| formula | space group | case | functional | remark | result |
|---|---|---|---|---|---|
| bct Sn | I4/mmm | - | DFT-PBE | - | density of states within about 0.2 eV of the Fermi level 0.512 states/eV per atom; mean Fermi velocity 15.85 10⁵ m/s |
| AuAlO2 | I4mm | at 8 gigapascals | r2SCAN+rVV10 | - | density of states within about 0.2 eV of the Fermi level 0.363 states/eV per atom; mean Fermi velocity 3.368 10⁵ m/s |
| TiReS4 | P-6m2 | - | rev-vdW-DF2 | - | density of states within about 0.2 eV of the Fermi level 0.714 states/eV per atom |
| WNb2C3 | P-3m1 | (0001) plane strained biaxially by +2%, remaining dimensions unchanged | DFT-PBEsol | - | density of states within about 0.2 eV of the Fermi level 0.426 states/eV per atom |
| AgInSe2 | P4/nmm | - | DFT-PBEsol | - | density of states within about 0.2 eV of the Fermi level 0.287 states/eV per atom |
| LaNi2BO6 | R32 | - | PBE+U | - | density of states within about 0.2 eV of the Fermi level 0.271 states/eV per atom; spin polarisation near the Fermi level 92.50 %; largest spin moment on one atom 1.679 μB |
| Hg2BiCl | R3m | at 1.5 GPa | DFT-PBE | - | density of states within about 0.2 eV of the Fermi level 0.197 states/eV per atom |
| TaSi3C2Ge2 | P3m1 | - | rVV10 | - | density of states within about 0.2 eV of the Fermi level 0.366 states/eV per atom |
| AgSb2Au | Cmmm | at 3 gigapascals | DFT-PBE | - | density of states within about 0.2 eV of the Fermi level 0.393 states/eV per atom; mean Fermi velocity 11.97 10⁵ m/s |
| YGaN2 | P4/mmm | - | AM05 | doubtful | density of states within about 0.2 eV of the Fermi level 0.140 states/eV per atom |
| HfNbC2 | P4/mmm | - | DFT-PBE | - | density of states within about 0.2 eV of the Fermi level 0.304 states/eV per atom; mean Fermi velocity 6.931 10⁵ m/s; shear modulus (Hill average) 200.7 GPa; Young's modulus (Hill average) 481.5 GPa; elastic constant C11 519.2 GPa; elastic constant C12 165.5 GPa |
| Sn2Pb3Si3 | Pm | - | PW91 | - | density of states within about 0.2 eV of the Fermi level 0.414 states/eV per atom |
| CdIn2SnO6 | P-6m2 | using the CdIn2GeO6 cell parameters | DFT-PBEsol | - | density of states within about 0.2 eV of the Fermi level 0.109 states/eV per atom |
| Ag2MnSnS4 | I-42m | (001) in-plane biaxial strain of -2% | revPBE | doubtful | density of states within about 0.2 eV of the Fermi level 0.068 states/eV per atom; spin polarisation near the Fermi level 20.28 % |
| Fe3Co5 | Pmm2 | - | DFT (r2SCAN) | - | density of states within about 0.2 eV of the Fermi level 0.964 states/eV per atom; spin polarisation near the Fermi level -75.19 %; largest spin moment on one atom 2.658 μB |
| Ag4Bi | Ccce | at 1 gigapascals | DFT-PBEsol | - | density of states within about 0.2 eV of the Fermi level 0.317 states/eV per atom |
| PtCoNiSi6 | Imm2 | - | DFT (LDA) | - | density of states within about 0.2 eV of the Fermi level 0.154 states/eV per atom |
| RhCu2Al6 | C2/m | uniaxially strained by +2% along [100] | DFT (r2SCAN) | doubtful | density of states within about 0.2 eV of the Fermi level 0.254 states/eV per atom |
| Fe2RuPd2Ni3 | Pmm2 | (010) in-plane biaxial strain of +1.5% | PW91 | - | density of states within about 0.2 eV of the Fermi level 0.957 states/eV per atom; spin polarisation near the Fermi level -21.79 %; largest spin moment on one atom 3.112 μB |
| Nb4WSi5 | R-3m | using the Hf4WSi5 cell parameters | DFT (r2SCAN) | - | density of states within about 0.2 eV of the Fermi level 0.658 states/eV per atom |
| AgB3P3 | Pm | - | rSCAN | - | density of states within about 0.2 eV of the Fermi level 0.170 states/eV per atom |
| HgTe2I | Pmma | - | DFT (r2SCAN) | - | density of states within about 0.2 eV of the Fermi level 0.400 states/eV per atom |
| TiMoCo | Ima2 | - | RPBE | - | density of states within about 0.2 eV of the Fermi level 1.034 states/eV per atom |
| MoReS3Se | P3m1 | (0001) in-plane biaxial strain of -0.5% | PBE+D3(BJ) | - | density of states within about 0.2 eV of the Fermi level 0.386 states/eV per atom; energy relative to the unstrained cell 0.493 meV/atom; mean in-plane stress, positive in tension -0.930 GPa |